DFT results

Formula, Case, Method, Remark, ¹⁷O quadrupolar coupling constant C_Q [MHz], η (EFG)
amorphous indium gallium zinc oxide with an atomic ratio of In:Ga:Zn = 2:1:3, "O atom (bonded to 2 In, 1 Ga and 1 Zn; 3.08 Å from the defect) at an O vacancy holding one H (charge -1; as H on metal; the missing O was bonded to 2 In and 1 Ga; nearest metals In at 1.9 Å, Ga at 1.9 Å, In at 2.4 Å, Zn at 2.6 Å and Zn at 3.3 Å)", DFT-r2SCAN, "such values missed their lab check; a learned potential made the glass; it may ionize in a larger cell; metals trap two of the electrons, and in HSE06 such forms are almost never as stable as charge +1", 3.72, 0.88
a-Ga-Zn-O (cation ratio Ga:Zn = 5:1), "O atom (bonded to 3 Ga; 3.00 Å from the defect) at an O vacancy holding one H (charge +1; as H on metal; the missing O was bonded to 3 Ga; nearest metals Ga at 1.7 Å, Ga at 1.8 Å, Ga at 2.6 Å, Ga at 3.3 Å and Ga at 3.4 Å)", DFT-r2SCAN, such values missed their lab check; a learned potential made the glass; includes a lasting rearrangement of the glass, -2.49, 0.82
amorphous indium gallium zinc oxide with an atomic ratio of In:Ga:Zn = 2:3:1, "O atom (bonded to 1 In, 1 Ga and 1 Zn; 3.60 Å from the defect) at an O vacancy (charge 0; the missing O was bonded to 1 In and 2 Ga; nearest metals Ga at 1.7 Å, Ga at 1.8 Å, In at 2.6 Å, In at 3.2 Å and Zn at 3.5 Å)", DFT-r2SCAN, such values missed their lab check; a learned potential made the glass, 4.75, 0.87
amorphous InGaZnO4 (cooled at 3 K/ps), "O atom (bonded to 1 In, 2 Ga and 1 Zn; 3.80 Å from the defect) at an O vacancy (charge +2; the missing O was bonded to 1 In and 1 Ga; nearest metals In at 2.3 Å, Zn at 2.9 Å, Ga at 3.1 Å, In at 3.2 Å and In at 3.3 Å)", DFT-r2SCAN, such values missed their lab check; a learned potential made the glass; includes a lasting rearrangement of the glass, -1.86, 0.46